Relaxed structures from a DFT study of the Hf vacancy at the coherent twin boundary through the cations on (111) in HfN (Fm-3m)

They can include metastable forms and reference structures, such as a clean host or a free molecule. Learned potentials proposed many of the starting structures, and made any amorphous part.

A guest at one site (Hf125N126), relaxed in r2SCAN:
251
Lattice="9.6 0 0 -4.8 8.3139 0 0 0 36.7369" pbc="T T T"
Hf 1.6 0.924 1.248
Hf 6.4 3.695 1.25
Hf 1.6 6.466 1.243
Hf 4.8 0.932 1.255
Hf 8 0.932 1.255
Hf -0.007 3.691 1.255
Hf 3.207 3.691 1.255
Hf -1.607 6.463 1.255
Hf 4.807 6.463 1.255
N 1.6 4.611 2.542
N -0.007 7.394 2.542
N 3.207 7.394 2.542
N 0.006 1.844 2.563
N 3.194 1.844 2.563
N 6.4 1.846 2.555
N -1.598 4.62 2.555
N 4.798 4.62 2.555
N -3.2 7.397 2.563
Hf 0.008 5.547 3.846
Hf 3.192 5.547 3.846
Hf 1.6 8.304 3.846
Hf 1.6 2.774 3.866
Hf 4.807 2.775 3.857
Hf 7.993 2.775 3.857
Hf 6.4 5.535 3.857
Hf -1.598 8.313 3.866
Hf 4.798 8.313 3.866
N 1.6 6.466 5.13
N 1.6 0.924 5.197
N 4.787 0.939 5.186
N 8.013 0.939 5.186
N -0.007 3.676 5.186
N 3.207 3.676 5.186
N 6.4 3.695 5.192
N -1.62 6.47 5.186
N 4.82 6.47 5.186
Hf 1.6 4.652 6.439
Hf 0.029 7.373 6.439
Hf 3.171 7.373 6.439
Hf 6.4 1.843 6.48
Hf -1.596 4.621 6.48
Hf 4.796 4.621 6.48
Hf 0.037 1.826 6.557
Hf 3.163 1.826 6.557
Hf -3.2 7.433 6.557
N -1.581 2.76 7.749
N 4.781 2.76 7.749
N 1.6 2.856 7.694
N 0.003 5.545 7.736
N 3.197 5.545 7.736
N -3.2 5.565 7.749
N -1.527 8.272 7.694
N 1.6 8.31 7.736
N 4.727 8.272 7.694
Hf 4.788 0.88 9.121
Hf 8.012 0.88 9.121
Hf 0.044 3.707 9.121
Hf 3.156 3.707 9.121
Hf 6.4 3.695 9.121
Hf -1.568 6.499 9.121
Hf 1.6 6.466 9.121
Hf 4.768 6.499 9.121
N -1.581 2.76 10.494
N 4.781 2.76 10.494
N 1.6 2.856 10.549
N 0.003 5.545 10.507
N 3.197 5.545 10.507
N -3.2 5.565 10.494
N -1.527 8.272 10.549
N 1.6 8.31 10.507
N 4.727 8.272 10.549
Hf 0.037 1.826 11.686
Hf 3.163 1.826 11.686
Hf -3.2 7.433 11.686
Hf 6.4 1.843 11.762
Hf -1.596 4.621 11.762
Hf 4.796 4.621 11.762
Hf 1.6 4.652 11.803
Hf 0.029 7.373 11.803
Hf 3.171 7.373 11.803
N 1.6 0.924 13.045
N 4.787 0.939 13.056
N 8.013 0.939 13.056
N -0.007 3.676 13.056
N 3.207 3.676 13.056
N 6.4 3.695 13.05
N -1.62 6.47 13.056
N 1.6 6.466 13.112
N 4.82 6.47 13.056
Hf 1.6 2.774 14.377
Hf 4.807 2.775 14.385
Hf 7.993 2.775 14.385
Hf 0.008 5.547 14.397
Hf 3.192 5.547 14.397
Hf 6.4 5.535 14.385
Hf -1.598 8.313 14.377
Hf 1.6 8.304 14.397
Hf 4.798 8.313 14.377
N 0.006 1.844 15.679
N 3.194 1.844 15.679
N 6.4 1.846 15.687
N -1.598 4.62 15.687
N 1.6 4.611 15.701
N 4.798 4.62 15.687
N -3.2 7.397 15.679
N -0.007 7.394 15.701
N 3.207 7.394 15.701
Hf 1.6 0.924 16.994
Hf 4.8 0.932 16.988
Hf 8 0.932 16.988
Hf -0.007 3.691 16.988
Hf 3.207 3.691 16.988
Hf 6.4 3.695 16.993
Hf -1.607 6.463 16.988
Hf 1.6 6.466 16.999
Hf 4.807 6.463 16.988
N -1.6 2.771 18.306
N 1.6 2.776 18.296
N 4.8 2.771 18.306
N -3.2 5.543 18.306
N 0.001 5.543 18.299
N 3.199 5.543 18.299
N -1.596 8.312 18.296
N 1.6 8.313 18.299
N 4.796 8.312 18.296
Hf 0.004 1.845 19.608
Hf 3.196 1.845 19.608
Hf 6.4 1.844 19.607
Hf -1.597 4.621 19.607
Hf 1.6 4.617 19.614
Hf 4.797 4.621 19.607
Hf -3.2 7.394 19.608
Hf -0.002 7.391 19.614
Hf 3.202 7.391 19.614
N 1.6 0.924 20.913
N 4.8 0.927 20.907
N 8 0.927 20.907
N -0.003 3.693 20.907
N 3.203 3.693 20.907
N 6.4 3.695 20.902
N -1.603 6.465 20.907
N 1.6 6.466 20.904
N 4.803 6.465 20.907
Hf 1.6 2.775 22.209
Hf 4.802 2.772 22.214
Hf 7.999 2.772 22.214
Hf 0.002 5.544 22.212
Hf 3.198 5.544 22.212
Hf 6.4 5.541 22.214
Hf -1.596 8.312 22.209
Hf 1.6 8.311 22.212
Hf 4.796 8.312 22.209
N 0.004 1.845 23.546
N 3.196 1.845 23.546
N 6.4 1.846 23.543
N -1.599 4.62 23.543
N 1.6 4.616 23.548
N 4.799 4.62 23.543
N -3.2 7.395 23.546
N -0.003 7.392 23.548
N 3.203 7.392 23.548
Hf 1.6 0.924 24.843
Hf 4.803 0.925 24.838
Hf 7.997 0.925 24.838
Hf -0.003 3.697 24.838
Hf 3.203 3.697 24.838
Hf 6.4 3.695 24.834
Hf -1.6 6.463 24.838
Hf 1.6 6.466 24.833
Hf 4.8 6.463 24.838
N -0.001 0 26.096
N 3.201 0 26.096
N -1.6 2.772 26.099
N 1.6 2.772 26.096
N 4.8 2.772 26.099
N -3.2 5.542 26.099
N 0.001 5.543 26.099
N 3.199 5.543 26.099
N 1.6 8.313 26.099
Hf -0.001 1.848 27.49
Hf 3.201 1.848 27.49
Hf 6.4 1.847 27.49
Hf -1.599 4.619 27.49
Hf 1.6 4.62 27.49
Hf 4.799 4.619 27.49
Hf -3.2 7.389 27.49
Hf 0.001 7.39 27.49
Hf 3.199 7.39 27.49
N -0.001 0 28.883
N 3.201 0 28.883
N -1.6 2.772 28.881
N 1.6 2.772 28.883
N 4.8 2.772 28.881
N -3.2 5.542 28.881
N 0.001 5.543 28.881
N 3.199 5.543 28.881
N 1.6 8.313 28.881
Hf 1.6 0.924 30.137
Hf 4.803 0.925 30.141
Hf 7.997 0.925 30.141
Hf -0.003 3.697 30.141
Hf 3.203 3.697 30.141
Hf 6.4 3.695 30.145
Hf -1.6 6.463 30.141
Hf 1.6 6.466 30.146
Hf 4.8 6.463 30.141
N 0.004 1.845 31.434
N 3.196 1.845 31.434
N 6.4 1.846 31.436
N -1.599 4.62 31.436
N 1.6 4.616 31.431
N 4.799 4.62 31.436
N -3.2 7.395 31.434
N -0.003 7.392 31.431
N 3.203 7.392 31.431
Hf 1.6 2.775 32.77
Hf 4.802 2.772 32.765
Hf 7.999 2.772 32.765
Hf 0.002 5.544 32.767
Hf 3.198 5.544 32.767
Hf 6.4 5.541 32.765
Hf -1.596 8.312 32.77
Hf 1.6 8.311 32.767
Hf 4.796 8.312 32.77
N 1.6 0.924 34.066
N 4.8 0.927 34.072
N 8 0.927 34.072
N -0.003 3.693 34.072
N 3.203 3.693 34.072
N 6.4 3.695 34.077
N -1.603 6.465 34.072
N 1.6 6.466 34.075
N 4.803 6.465 34.072
Hf 0.004 1.845 35.371
Hf 3.196 1.845 35.371
Hf 6.4 1.844 35.372
Hf -1.597 4.621 35.372
Hf 1.6 4.617 35.365
Hf 4.797 4.621 35.372
Hf -3.2 7.394 35.371
Hf -0.002 7.391 35.365
Hf 3.202 7.391 35.365
N -1.6 2.771 36.673
N 1.6 2.776 36.683
N 4.8 2.771 36.673
N -3.2 5.543 36.673
N 0.001 5.543 36.68
N 3.199 5.543 36.68
N -1.596 8.312 36.683
N 1.6 8.313 36.68
N 4.796 8.312 36.683

A guest at one site (Hf125N126), relaxed in r2SCAN:
251
Lattice="9.6 0 0 -4.8 8.3139 0 0 0 36.7369" pbc="T T T"
Hf -0.017 3.705 1.248
Hf 6.417 3.705 1.248
Hf -1.6 6.446 1.248
Hf 1.596 0.921 1.269
Hf 4.804 0.921 1.269
Hf 8 0.917 1.253
Hf 3.2 3.7 1.269
Hf 1.605 6.47 1.253
Hf 4.795 6.47 1.253
N 3.2 7.39 2.496
N 3.2 1.848 2.56
N 0.021 1.865 2.567
N 6.379 1.865 2.567
N -1.6 4.619 2.592
N 1.595 4.592 2.567
N 4.805 4.592 2.567
N -3.175 7.399 2.567
N -0.025 7.399 2.567
Hf 8 2.748 3.849
Hf 0.02 5.554 3.849
Hf 3.2 5.594 3.812
Hf 6.38 5.554 3.849
Hf 1.645 8.288 3.812
Hf 4.755 8.288 3.812
Hf 3.2 0.049 3.92
Hf 1.643 2.747 3.92
Hf 4.757 2.747 3.92
N 1.523 0.879 5.116
N 4.877 0.879 5.116
N 3.2 3.784 5.116
N 8 0.94 5.188
N -0.006 3.698 5.186
N 6.406 3.698 5.186
N -1.6 6.46 5.186
N 1.586 6.458 5.188
N 4.814 6.458 5.188
Hf 3.2 7.39 6.435
Hf 0.079 1.85 6.495
Hf 6.321 1.85 6.495
Hf 1.638 4.549 6.495
Hf 4.762 4.549 6.495
Hf -1.6 4.619 6.52
Hf -3.159 7.458 6.495
Hf -0.041 7.458 6.495
N 0.003 0.002 7.727
N 6.397 0.002 7.727
N 8 2.753 7.716
N 3.2 5.54 7.727
N 0.015 5.552 7.716
N 6.385 5.552 7.716
N 1.544 2.804 7.765
N 4.857 2.804 7.765
N -1.6 8.249 7.765
Hf 1.633 0.943 9.076
Hf 4.767 0.943 9.076
Hf 8 0.914 9.109
Hf -0.021 3.707 9.14
Hf 3.2 3.657 9.076
Hf 6.421 3.707 9.14
Hf -1.6 6.442 9.14
Hf 1.609 6.471 9.109
Hf 4.791 6.471 9.109
N 0.004 0.002 10.508
N 6.396 0.002 10.508
N 1.592 2.776 10.51
N 4.808 2.776 10.51
N 8 2.764 10.51
N 0.006 5.546 10.51
N 3.2 5.538 10.508
N 6.394 5.546 10.51
N -1.6 8.304 10.51
Hf 0 1.842 11.747
Hf 6.4 1.842 11.747
Hf 1.605 4.622 11.747
Hf 4.795 4.622 11.747
Hf -3.205 7.393 11.747
Hf 0.005 7.393 11.747
Hf 3.2 1.848 11.751
Hf -1.6 4.619 11.785
Hf 3.2 7.39 11.766
N 1.602 0.925 13.053
N 4.798 0.925 13.053
N 8 0.927 13.054
N 0.006 3.691 13.052
N 3.2 3.693 13.053
N 6.394 3.691 13.052
N -1.6 6.474 13.052
N 1.598 6.465 13.054
N 4.802 6.465 13.054
Hf 0.001 0.001 14.389
Hf 6.399 0.001 14.389
Hf 1.594 2.775 14.388
Hf 4.806 2.775 14.388
Hf 8 2.769 14.391
Hf 0.002 5.544 14.391
Hf 3.2 5.541 14.389
Hf 6.398 5.544 14.391
Hf -1.6 8.307 14.388
N 0.001 1.846 15.692
N 3.2 1.848 15.682
N 6.399 1.846 15.692
N -1.6 4.619 15.69
N 1.602 4.619 15.692
N 4.798 4.619 15.692
N -3.201 7.392 15.692
N 0.001 7.392 15.692
N 3.2 7.39 15.69
Hf 1.602 0.925 16.988
Hf 4.798 0.925 16.988
Hf 8 0.926 16.987
Hf 0.002 3.694 16.988
Hf 3.2 3.693 16.988
Hf 6.398 3.694 16.988
Hf -1.6 6.468 16.988
Hf 1.598 6.465 16.987
Hf 4.802 6.465 16.987
N -1.6 2.772 18.3
N 1.599 2.772 18.301
N 4.801 2.772 18.301
N -3.199 5.542 18.3
N -0.001 5.542 18.3
N 3.2 5.545 18.298
N -1.6 8.313 18.301
N 1.602 8.313 18.298
N 4.798 8.313 18.298
Hf 0 1.846 19.611
Hf 3.2 1.848 19.606
Hf 6.4 1.846 19.611
Hf -1.6 4.619 19.609
Hf 1.601 4.62 19.611
Hf 4.799 4.62 19.611
Hf -3.201 7.39 19.611
Hf 0.001 7.39 19.611
Hf 3.2 7.39 19.611
N 1.601 0.925 20.908
N 4.799 0.925 20.908
N 8 0.925 20.908
N 0.001 3.695 20.906
N 3.2 3.693 20.908
N 6.4 3.695 20.906
N -1.6 6.467 20.906
N 1.599 6.466 20.908
N 4.801 6.466 20.908
Hf 3.2 0 22.214
Hf -1.6 2.774 22.214
Hf 1.6 2.771 22.214
Hf 4.8 2.771 22.214
Hf -3.198 5.541 22.214
Hf -0.002 5.541 22.214
Hf 3.2 5.544 22.212
Hf 1.602 8.313 22.212
Hf 4.798 8.313 22.212
N 0.001 1.845 23.545
N 3.2 1.848 23.547
N 6.399 1.845 23.545
N -1.6 4.619 23.545
N 1.602 4.619 23.545
N 4.798 4.619 23.545
N -3.202 7.392 23.545
N 0.002 7.392 23.545
N 3.2 7.39 23.546
Hf 1.6 0.924 24.839
Hf 4.8 0.924 24.839
Hf 8 0.924 24.837
Hf -0.002 3.696 24.834
Hf 3.2 3.695 24.839
Hf 6.402 3.696 24.834
Hf -1.6 6.464 24.834
Hf 1.6 6.466 24.837
Hf 4.8 6.466 24.837
N 0 0 26.099
N 6.4 0 26.099
N -1.6 2.772 26.102
N 1.599 2.772 26.101
N 4.801 2.772 26.101
N -3.199 5.542 26.102
N -0.001 5.542 26.102
N 3.2 5.543 26.099
N -1.6 8.313 26.101
Hf 0 1.847 27.492
Hf 3.2 1.848 27.493
Hf 6.4 1.847 27.492
Hf -1.6 4.619 27.493
Hf 1.6 4.619 27.492
Hf 4.8 4.619 27.492
Hf -3.2 7.391 27.492
Hf 0 7.391 27.492
Hf 3.2 7.39 27.493
N -0.001 0 28.88
N 3.2 0.003 28.886
N 6.401 0 28.88
N 1.603 2.77 28.886
N 4.797 2.77 28.886
N 8 2.767 28.886
N 0.004 5.545 28.886
N 3.2 5.543 28.88
N 6.396 5.545 28.886
Hf 1.593 0.92 30.143
Hf 4.807 0.92 30.143
Hf 8 0.918 30.147
Hf 0.001 3.694 30.131
Hf 3.2 3.703 30.143
Hf 6.399 3.694 30.131
Hf -1.6 6.468 30.131
Hf 1.605 6.469 30.147
Hf 4.795 6.469 30.147
N 3.2 1.848 31.429
N 0.005 1.859 31.436
N 6.395 1.859 31.436
N -1.6 4.619 31.442
N 1.593 4.609 31.436
N 4.807 4.609 31.436
N -3.188 7.389 31.436
N -0.012 7.389 31.436
N 3.2 7.39 31.438
Hf 3.2 0.007 32.779
Hf 1.606 2.768 32.779
Hf 4.794 2.768 32.779
Hf 8 2.756 32.774
Hf 3.2 5.546 32.764
Hf 0.013 5.55 32.774
Hf 6.387 5.55 32.774
Hf 1.603 8.312 32.764
Hf 4.797 8.312 32.764
N 1.59 0.918 34.074
N 4.81 0.918 34.074
N 8 0.927 34.082
N -0.008 3.699 34.062
N 3.2 3.707 34.074
N 6.408 3.699 34.062
N -1.6 6.458 34.062
N 1.598 6.465 34.082
N 4.802 6.465 34.082
Hf 3.2 1.848 35.368
Hf 0.007 1.859 35.374
Hf 6.393 1.859 35.374
Hf -1.6 4.619 35.379
Hf 1.594 4.607 35.374
Hf 4.807 4.607 35.374
Hf -3.186 7.391 35.374
Hf -0.014 7.391 35.374
Hf 3.2 7.39 35.352
N 0.002 0.001 36.669
N 3.2 0.009 36.699
N 6.398 0.001 36.669
N 1.607 2.767 36.699
N 4.793 2.767 36.699
N 8 2.757 36.677
N 0.013 5.55 36.677
N 3.2 5.541 36.669
N 6.387 5.55 36.677

A guest at one site (Hf125N126), relaxed in r2SCAN with forces of up to 0.11 eV/Å left:
251
Lattice="9.6 0 0 -4.8 8.3139 0 0 0 36.7369" pbc="T T T"
Hf 0 3.749 1.206
Hf -1.553 6.439 1.206
Hf 1.553 6.439 1.206
Hf 1.568 0.906 1.32
Hf 4.8 0.906 1.254
Hf 8.032 0.906 1.32
Hf 3.185 3.704 1.254
Hf 6.415 3.704 1.254
Hf 4.8 6.503 1.32
N 0 1.908 2.505
N -3.147 7.36 2.505
N 3.147 7.36 2.505
N 3.211 1.854 2.555
N 6.389 1.854 2.555
N -1.618 4.609 2.574
N 1.618 4.609 2.574
N 4.8 4.606 2.555
N 0 7.411 2.574
Hf -1.557 2.705 3.84
Hf 1.557 2.705 3.84
Hf 0 5.543 3.809
Hf -3.236 5.613 3.84
Hf 3.236 5.613 3.84
Hf -1.679 8.31 3.84
Hf 1.679 8.31 3.84
Hf 4.8 2.771 3.871
N 4.8 0.927 5.171
N 1.67 0.964 5.209
N 7.93 0.964 5.209
N 0 3.71 5.165
N 3.203 3.694 5.171
N 6.397 3.694 5.171
N 4.8 6.386 5.209
N -1.587 6.459 5.165
N 1.587 6.459 5.165
Hf 0 1.808 6.401
Hf -3.234 7.41 6.401
Hf 3.234 7.41 6.401
Hf 3.212 1.855 6.536
Hf 6.388 1.855 6.536
Hf -1.608 4.614 6.468
Hf 1.608 4.614 6.468
Hf 4.8 4.605 6.536
Hf 0 7.399 6.468
N 0 0 7.718
N -1.582 2.765 7.71
N 1.582 2.765 7.71
N 0 5.543 7.704
N -3.196 5.561 7.71
N 3.196 5.561 7.71
N -1.614 8.301 7.71
N 1.614 8.301 7.71
N 4.8 2.771 7.754
Hf 1.595 0.921 9.104
Hf 4.8 0.917 9.117
Hf 8.005 0.921 9.104
Hf 0 3.694 9.104
Hf 3.194 3.699 9.117
Hf 6.406 3.699 9.117
Hf -1.601 6.467 9.104
Hf 1.601 6.467 9.104
Hf 4.8 6.473 9.104
N 0 0 10.501
N 3.2 0.004 10.499
N 6.4 0.004 10.499
N 1.603 2.769 10.499
N 4.8 2.771 10.508
N 7.997 2.769 10.499
N 0 5.543 10.497
N 3.204 5.541 10.499
N 6.396 5.541 10.499
Hf 0 1.849 11.762
Hf 3.199 1.847 11.778
Hf 6.401 1.847 11.778
Hf -1.597 4.62 11.771
Hf 1.597 4.62 11.771
Hf 4.8 4.62 11.778
Hf -3.199 7.389 11.762
Hf 0 7.387 11.771
Hf 3.199 7.389 11.762
N 1.597 0.922 13.058
N 4.8 0.924 13.055
N 8.003 0.922 13.058
N 0 3.691 13.055
N 3.2 3.695 13.055
N 6.4 3.695 13.055
N -1.604 6.468 13.055
N 1.604 6.468 13.055
N 4.8 6.47 13.058
Hf 0 0 14.387
Hf 3.203 -0.001 14.387
Hf 6.397 -0.001 14.387
Hf -1.601 2.774 14.387
Hf 1.601 2.774 14.387
Hf 4.8 2.771 14.39
Hf -3.198 5.54 14.387
Hf 0 5.543 14.384
Hf 3.198 5.54 14.387
N 0 1.848 15.694
N 3.198 1.846 15.695
N 6.402 1.846 15.695
N -1.598 4.62 15.698
N 1.598 4.62 15.698
N 4.8 4.621 15.695
N -3.2 7.39 15.694
N 0 7.388 15.698
N 3.2 7.39 15.694
Hf 1.6 0.924 16.993
Hf 4.8 0.925 16.992
Hf 8 0.924 16.993
Hf 0 3.693 16.994
Hf 3.201 3.694 16.992
Hf 6.399 3.694 16.992
Hf -1.602 6.468 16.994
Hf 1.602 6.468 16.994
Hf 4.8 6.466 16.993
N 0 0 18.303
N 3.201 0 18.303
N 6.399 0 18.303
N -1.601 2.772 18.303
N 1.601 2.772 18.303
N 4.8 2.771 18.306
N -3.2 5.541 18.303
N 0 5.543 18.298
N 3.2 5.541 18.303
Hf 0 1.848 19.612
Hf 3.198 1.846 19.612
Hf 6.402 1.846 19.612
Hf -1.598 4.62 19.612
Hf 1.598 4.62 19.612
Hf 4.8 4.621 19.612
Hf -3.199 7.39 19.612
Hf 0 7.387 19.612
Hf 3.199 7.39 19.612
N 1.599 0.923 20.911
N 4.8 0.925 20.907
N 8.001 0.923 20.911
N 0 3.693 20.912
N 3.201 3.694 20.907
N 6.399 3.694 20.907
N -1.602 6.467 20.912
N 1.602 6.467 20.912
N 4.8 6.467 20.911
Hf 0 0 22.218
Hf 3.202 0.002 22.219
Hf 6.398 0.002 22.219
Hf 1.602 2.772 22.219
Hf 4.8 2.771 22.222
Hf 7.998 2.772 22.219
Hf 0 5.543 22.216
Hf 3.201 5.54 22.219
Hf 6.399 5.54 22.219
N 0 1.847 23.548
N 3.198 1.846 23.55
N 6.403 1.846 23.55
N -1.598 4.62 23.549
N 1.598 4.62 23.549
N 4.8 4.622 23.55
N -3.2 7.39 23.548
N 0 7.388 23.549
N 3.2 7.39 23.548
Hf 1.6 0.924 24.84
Hf 4.8 0.925 24.836
Hf 8 0.924 24.84
Hf 0 3.695 24.837
Hf 3.202 3.694 24.836
Hf 6.399 3.694 24.836
Hf -1.6 6.466 24.837
Hf 1.6 6.466 24.837
Hf 4.8 6.466 24.84
N 0 0 26.101
N -1.599 2.772 26.104
N 1.599 2.772 26.104
N 4.8 2.771 26.106
N -3.199 5.543 26.104
N 0 5.543 26.106
N 3.199 5.543 26.104
N -1.599 8.313 26.104
N 1.599 8.313 26.104
Hf 0 1.847 27.496
Hf 3.201 1.848 27.495
Hf 6.4 1.848 27.495
Hf -1.601 4.618 27.496
Hf 1.601 4.618 27.496
Hf 4.8 4.618 27.495
Hf -3.2 7.39 27.496
Hf 0 7.391 27.496
Hf 3.2 7.39 27.496
N 0 0 28.881
N 3.197 0.004 28.888
N 6.403 0.004 28.888
N 1.602 2.766 28.888
N 4.8 2.771 28.892
N 7.998 2.766 28.888
N 0 5.543 28.892
N 3.205 5.543 28.888
N 6.395 5.543 28.888
Hf 4.8 0.92 30.141
Hf 0 3.692 30.131
Hf 3.197 3.697 30.141
Hf 6.403 3.697 30.141
Hf -1.602 6.468 30.131
Hf 1.602 6.468 30.131
Hf 1.594 0.92 30.15
Hf 8.006 0.92 30.15
Hf 4.8 6.473 30.15
N 0 1.862 31.439
N 3.209 1.853 31.432
N 6.391 1.853 31.432
N -1.601 4.618 31.441
N 1.601 4.618 31.441
N 4.8 4.609 31.432
N -3.187 7.383 31.439
N 0 7.391 31.441
N 3.187 7.383 31.439
Hf 0 0 32.773
Hf 3.189 0.011 32.776
Hf 6.411 0.011 32.776
Hf 1.604 2.756 32.776
Hf 4.8 2.771 32.782
Hf 7.996 2.756 32.776
Hf 0 5.543 32.765
Hf 3.215 5.547 32.776
Hf 6.385 5.547 32.776
N 1.595 0.921 34.091
N 4.8 0.912 34.068
N 8.005 0.921 34.091
N 0 3.696 34.063
N 3.189 3.701 34.068
N 6.411 3.701 34.068
N -1.599 6.466 34.063
N 1.599 6.466 34.063
N 4.8 6.472 34.091
Hf 0 1.857 35.372
Hf 3.21 1.853 35.369
Hf 6.39 1.853 35.369
Hf -1.599 4.619 35.373
Hf 1.599 4.619 35.373
Hf 4.8 4.607 35.369
Hf -3.192 7.386 35.372
Hf 0 7.389 35.373
Hf 3.192 7.386 35.372
N 0 5.543 36.61
N 0 0 36.687
N 3.179 0.012 36.691
N 6.421 0.012 36.691
N 1.6 2.747 36.691
N 8 2.747 36.691
N 4.8 2.771 36.706
N 3.221 5.555 36.691
N 6.379 5.555 36.691
